[r2SCAN+D4] 1T-HfS2 (space group P-3m1): G-modulus = 24 GPa, E = 59 GPa
[r2SCAN] Ca2Cu6Pt7AuO24 (space group P-1, triclinic): G-modulus = 77 GPa, E = 205 GPa
[r2SCAN+rVV10] ZnB2O4 (zinc metaborate) (space group I-4, tetragonal): G-modulus = 111 GPa, E = 282 GPa
[r2SCAN] SrSi2S5 (space group I-42d): G-modulus = 17 GPa, E = 45 GPa
[r2SCAN] Tl3Hf2Zr4N4 (space group P-6m2, hexagonal): G-modulus = 75 GPa, E = 192 GPa
[r2SCAN+rVV10] Ru2GaP (space group P2_1, monoclinic): G-modulus = 94 GPa, E = 243 GPa
[r2SCAN+rVV10] KCuSi10O21 (space group P2/c): G-modulus = 32 GPa, E = 76 GPa
[r2SCAN] TaCoB (space group Pnma, orthorhombic): G-modulus = 175 GPa, E = 438 GPa
[r2SCAN] Zr2TaWC4 (space group R-3m, rhombohedral): G-modulus = 208 GPa, E = 504 GPa
[r2SCAN] Co10Te3 (space group P6_3/mmc, hexagonal): G-modulus = 24 GPa, E = 65 GPa
[r2SCAN] Ti7V2Os8Si2 (space group I4/mmm, tetragonal): G-modulus = 149 GPa, E = 375 GPa
[r2SCAN] Ta3MoNi2N (space group Fd-3m, cubic): G-modulus = 134 GPa, E = 345 GPa
[r2SCAN] Al2Hf5N3 (space group R-3m, rhombohedral): G-modulus = 131 GPa, E = 317 GPa
[r2SCAN] AlZrTe (space group P4/nmm, tetragonal): G-modulus = 47 GPa, E = 119 GPa
[r2SCAN+D4] LiB22N22 (space group C2/m): G-modulus = 99 GPa, E = 242 GPa
[r2SCAN] CsPaAsP (space group R-3m, rhombohedral): G-modulus = 24 GPa, E = 60 GPa